Simulation summary

Within GFN1-xTB (tight binding), ordered NbS0.5Se1.5 [P3m1] is found to have a lowest optical phonon frequency at Γ (imaginary shown as negative) of -38.19 cm⁻¹.
Within DFT-PBEsol, CdZn4S2Se3 [Imm2] is found to have a lowest optical phonon frequency at Γ (imaginary shown as negative) of 43.59 cm⁻¹.
Within PET-OMAD-S (machine-learned potential), Sc3Pd2Ga4 [P-6] is found to have a lowest optical phonon frequency at Γ (imaginary shown as negative) of 107.5 cm⁻¹.
AuCu2Hg [I-4m2] was studied in PET-MAD-S 1.6 (machine-learned potential), where its lowest optical phonon frequency at Γ (imaginary shown as negative) equals 68.33 cm⁻¹.
Within PET-MAD-S 1.6 (machine-learned potential), Rb2Se5 [C2/m] is found to have a lowest optical phonon frequency at Γ (imaginary shown as negative) of 44.38 cm⁻¹.
Al6N5As [R3] was studied in SevenNet-l3i5 (machine-learned potential), where its lowest optical phonon frequency at Γ (imaginary shown as negative) equals 157.3 cm⁻¹.
Within PET-OMat-S (machine-learned potential), Co3PdNi4 [Pmm2] is found to have a lowest optical phonon frequency at Γ (imaginary shown as negative) of 72.82 cm⁻¹.
Within DFT-PBEsol, MgTiBr6 [R-3] is found to have a lowest optical phonon frequency at Γ (imaginary shown as negative) of 60.51 cm⁻¹.
Within DFT-PBEsol, Pd5Li2Sb [I4/mmm] is found to have a lowest optical phonon frequency at Γ (imaginary shown as negative) of 85.75 cm⁻¹.
Cd2Zn2SSe3 [P3m1] was studied in DFT-PBEsol, where its lowest optical phonon frequency at Γ (imaginary shown as negative) equals 28.51 cm⁻¹.
Nb2VW [P4/mmm] was studied in DFT-HSE06, where its lowest optical phonon frequency at Γ (imaginary shown as negative) equals 113.1 cm⁻¹.
Within MACE-MPA-0 (machine-learned potential), Ni7GeAs2 [I4/mmm] is found to have a lowest optical phonon frequency at Γ (imaginary shown as negative) of 98.63 cm⁻¹.
MgNiC2 [P4/nmm] was studied in PET-OMat-S (machine-learned potential), where its lowest optical phonon frequency at Γ (imaginary shown as negative) equals 81.24 cm⁻¹.
Within MACE-MPA-0 (machine-learned potential), Fe5PtPdNi [Amm2] is found to have a lowest optical phonon frequency at Γ (imaginary shown as negative) of 82.00 cm⁻¹.
Within MACE-MPA-0 (machine-learned potential), Ti2Si3C5 [I-4m2] is found to have a lowest optical phonon frequency at Γ (imaginary shown as negative) of 107.3 cm⁻¹.
RbZn2Cl5 [C2] was studied in PET-MAD-S 1.6 (machine-learned potential), where its lowest optical phonon frequency at Γ (imaginary shown as negative) equals 26.08 cm⁻¹.
Within DFT-PBEsol, CdSiAsN [I2_12_12_1] is found to have a lowest optical phonon frequency at Γ (imaginary shown as negative) of -44.94 cm⁻¹.
V6SnGe [Pm-3] was studied in DFT-HSE06, where its lowest optical phonon frequency at Γ (imaginary shown as negative) equals 120.2 cm⁻¹.
Within PET-OMat-S (machine-learned potential), Ti3VSi2N2 [P-3m1] is found to have a lowest optical phonon frequency at Γ (imaginary shown as negative) of 70.27 cm⁻¹.
ordered Mg0.6Hg0.4S [I-4m2] was studied in PET-MAD-S 1.6 (machine-learned potential), where its lowest optical phonon frequency at Γ (imaginary shown as negative) equals 24.84 cm⁻¹.
Zr2NiRu [Pmc2_1] was studied in MACE-MPA-0 (machine-learned potential), where its lowest optical phonon frequency at Γ (imaginary shown as negative) equals 67.83 cm⁻¹.
Within DFT-HSE06, Sc4PtPd2Zn [R-3m] is found to have a lowest optical phonon frequency at Γ (imaginary shown as negative) of 56.20 cm⁻¹.
Within MACE-MPA-0 (machine-learned potential), LiZrPdGa [P-43m] is found to have a lowest optical phonon frequency at Γ (imaginary shown as negative) of 25.82 cm⁻¹.
Within MACE-MPA-0 (machine-learned potential), MgGeS3 [Pnma] is found to have a lowest optical phonon frequency at Γ (imaginary shown as negative) of -79.10 cm⁻¹.
Within DFT-PBEsol, WCo2Cu [I4/mmm] is found to have a lowest optical phonon frequency at Γ (imaginary shown as negative) of 148.8 cm⁻¹.
Within PET-OMat-S (machine-learned potential), Eu2YAl6Ge6 [P-31m] is found to have a lowest optical phonon frequency at Γ (imaginary shown as negative) of 69.82 cm⁻¹.
Within DFT-HSE06, ScTi2B6 [P6/mmm] is found to have a lowest optical phonon frequency at Γ (imaginary shown as negative) of 283.5 cm⁻¹.
Within DFT-PBEsol, HfV3SiC2 [Cmcm] is found to have a lowest optical phonon frequency at Γ (imaginary shown as negative) of -37.42 cm⁻¹.
Within PET-OMat-S (machine-learned potential), CeCuHf2N4 [Cmcm] is found to have a lowest optical phonon frequency at Γ (imaginary shown as negative) of 62.59 cm⁻¹.
C7H6FN3O4S2 [P1] was studied in rVV10, where its lowest optical phonon frequency at Γ (imaginary shown as negative) equals 39.03 cm⁻¹.
Within PET-OMat-S+D3(BJ) (machine-learned potential), MgZn6S6Se [R3m] is found to have a lowest optical phonon frequency at Γ (imaginary shown as negative) of 31.72 cm⁻¹.
Within PET-OMat-S (machine-learned potential), Cu2MnCl4 [I-4] is found to have a lowest optical phonon frequency at Γ (imaginary shown as negative) of 40.26 cm⁻¹.